C6H3I3 (P212121), at 3 GPa | rVV10 | hole mass (harmonic mean over directions) 1.121 m_e
SrHOF (P63mc), +4.5% shear strain between [1-100] and [11-20] | DFT (PBEsol) (remark: doubtful: two programs disagree under PBEsol) | hole mass (harmonic mean over directions) 6.304 m_e
Sr3AsClBr2 (P4/mmm), (001) biaxial strain, ε = +0.5% | TASK | hole mass (harmonic mean over directions) 0.522 m_e
Sr2SnO4 (P42/ncm), (001) biaxial strain, ε = +2.4% | r2SCAN meta-GGA (remark: doubtful) | hole mass (harmonic mean over directions) 9.251 m_e
C2H4N2Se2 (P21/c) | rVV10 | hole mass (harmonic mean over directions) 1.224 m_e
In6S2OSe6 (Imm2) | DFT-LDA (remark: doubtful) | hole mass (harmonic mean over directions) 1.698 m_e
Sr2MgH6 (P-3m1), +1% uniaxial strain parallel to [11-20] | DFT (PBEsol) | hole mass (harmonic mean over directions) 0.456 m_e | energy relative to the unstrained cell 0.282 meV/atom | uniaxial stress, positive in tension 0.895 GPa
TlGaF6 (R-3) | DFT (PBEsol) (remark: doubtful) | hole mass (harmonic mean over directions) 2.818 m_e
Ba2AgSbO6 (I4/m) | r2SCAN meta-GGA (remark: doubtful: two programs disagree under PBEsol) | hole mass (harmonic mean over directions) 1.993 m_e
keatite (SiO2), -4.5% strain along [110], no Poisson relaxation | r2SCAN meta-GGA (remark: doubtful) | hole mass (harmonic mean over directions) 3.696 m_e
KTlO (C2/m), +1.6% strain along [100], no Poisson relaxation | vdW-DF | hole mass (harmonic mean over directions) 2.049 m_e | energy relative to the unstrained cell 0.583 meV/atom | uniaxial stress, positive in tension 0.418 GPa
C4H11NO2S (Pmn21), under +3.38% shear between [100] and [001] | r²SCAN+D3(BJ)-ATM | hole mass (harmonic mean over directions) 1.509 m_e | energy relative to the unstrained cell 0.432 meV/atom | shear stress 0.482 GPa
hcp Ar (P63/mmc), at 1 GPa | r²SCAN+rVV10 | hole mass (harmonic mean over directions) 2.137 m_e
W2Mo2SeTe7 (P3m1), -1% uniaxial strain parallel to [1-100] | r²SCAN+rVV10 (remark: doubtful: two programs disagree under rev-vdW-DF2) | hole mass (harmonic mean over directions) 1.602 m_e
C4H6N2O4 (P-1) | r²SCAN+D3(BJ) (remark: doubtful) | hole mass (harmonic mean over directions) 3.353 m_e
Ag2SiO3 (P212121) | DFT (PBEsol) | hole mass (harmonic mean over directions) 1.650 m_e